Calculated properties

| crystal | symmetry | case | functional | remark | result | observed |
|---|---|---|---|---|---|---|
| trigonal Cd1 Ge1 Se1 | P3m1 | - | r²SCAN+rVV10 | - | theoretical VBM–CBM gap 0.00 eV | - |
| Rh4Cu2In2BC | I4/mmm | +2.25% shear strain between [110] and [001] | r²SCAN+SOC | - | DOS near EF (about ±0.2 eV) 0.308 states/eV per atom; energy difference ΔE with respect to the unstrained lattice 0.555 meV atom⁻¹; shear stress 0.621 GPa | - |
| Ar | Fm-3m | at 4 GPa | HSE06+D3 | - | theoretical VBM–CBM gap 10.86 eV | Ar (solid, Fm-3m) at ambient pressure: band gap 14.17 eV (Wannier exciton series limit, exciton absorption spectra) |
| Mn2Co21B6 | Fm-3m | +0.75% biaxial strain in the (001) plane | GGA-PBEsol | - | net magnetization 0.87 μ_B/atom | - |
| CdSbP | R3m | - | GGA-PBEsol | - | ρ_calc 6.467 g/cm³; mean NN distance 2.731 angstrom; unit cell dimension a 3.756 angstrom; c 16.72 angstrom; average Cd-site bond length (13 nearest neighbors) 3.354 angstrom | - |
| trigonal As2 Sb2 Ti1 Zr3 | P3̄m1 | 5% unlike-species pairs, P3m1 ordering | MS0 | doubtful: it includes the strain energy of another functional's geometry | ΔHf -0.99 eV per atom | - |
| tetragonal intermetallic Ti₄NiAg | P4/mmm | - | EAM (force field) | without LO-TO splitting | maximum zone-center phonon frequency (no LO-TO splitting) 281 cm^-1 | - |
| monoclinic PtAgBr₆ (platinum silver bromide) | C2/m | - | rev-vdW-DF2 | - | ΔHf -0.47 eV per atom | - |
| Ba4Sn | I4/m | - | r²SCAN | - | ρ_calc 4.046 g/cm³; mean NN distance 3.571 angstrom; unit cell dimension a 10.94 angstrom; c 4.584 angstrom; average Sn-site bond length (8 nearest neighbors) 3.571 angstrom | - |
| tetragonal intermetallic MgZrCoIn | P4₂22 | - | GGA-PBEsol | - | ΔHf -0.02 eV per atom | - |
| monoclinic MgMnCl₄ (magnesium manganese chloride) | P2/m | - | HSE06+BSE | - | binding energy Eb of the lowest-energy direct exciton 1.354 eV; EX (lowest bright state) 5.185 eV; refractive index at 589 nm including excitonic effects 1.793 | - |
| monoclinic Co1 P1 Se1 | P2₁/c | ε_biax = +2.4% in the (100) plane | PET-OMat-S (machine-learned potential) | - | energy difference ΔE with respect to the unstrained lattice 16.94 meV atom⁻¹; average in-plane stress (σxx + σyy)/2 (tensile > 0) 7.081 GPa | - |
| tetragonal intermetallic VPt₅Ag₂ | I4/mmm | - | HSEsol | - | DOS near EF (about ±0.2 eV) 0.647 states/eV per atom | - |
| orthorhombic PbMgSe₂ (lead magnesium selenide) | Pmc2₁ | in the PbCdSe₂ lattice | HSE | - | theoretical lowest direct bandgap 2.705 eV; median photon energy of the optical transitions 5.441 eV | - |
| orthorhombic Co3 Ge1 Ni3 Si5 | Pmm2 | - | LDA | - | DOS near EF (about ±0.4 eV) 0.454 states/eV per atom; near-EF spin polarization -16.17 %; largest local magnetic moment (spin contribution) 0.424 Bohr magnetons | - |
| rhombohedral Mg1 O6 Pb1 V1 Zn1 | R3 | - | GGA-PBEsol | - | ΔHf -1.89 eV per atom | - |
| trigonal Cd2 Mg6 S5 Te3 | P3m1 | ε_biax = +1% in the (0001) plane | HSE | - | average electron effective mass 0.27 m_0 | - |
| Rb2TlCl5 | I4mm | - | GGA-PBEsol | - | average electron effective mass 0.55 m_0 | - |
| A15 V₃Au | Pm3̄n | uniaxial strain ε = +0.5% along [001] | GGA-PBEsol | - | DOS near EF (about ±0.2 eV) 1.763 states/eV per atom; energy difference ΔE with respect to the unstrained lattice 0.299 meV atom⁻¹; longitudinal stress in uniaxial tension (+) or compression (−) 1.509 GPa | - |
| orthorhombic Ge2 Pd4 Si2 W2 Zr1 | Immm | - | LDA | doubtful: it includes the strain energy of another functional's geometry | ΔHf -0.41 eV per atom | - |
| rhombohedral intermetallic CoAg₃Al₃ | R3m | - | PET-OMat-S (machine-learned potential) | - | lowest Γ-point phonon frequency excluding acoustic modes (imaginary reported as negative) 38.56 cm^-1 | - |
| monoclinic intermetallic Ba₂MgAgAl₄ | C2/m | - | PET-OMat-S (machine-learned potential) | - | atomic volume 28.7 Å³/atom | - |
| monoclinic S3 Se3 Sn4 Zn2 | C2/m | pressurized to 6 GPa | GGA-PBEsol | - | atomic volume 20.6 Å³/atom | - |
| rhombohedral Al3 As3 In4 P4 | R3m | pressurized to 1 GPa | HSE | - | theoretical VBM–CBM gap 1.65 eV | - |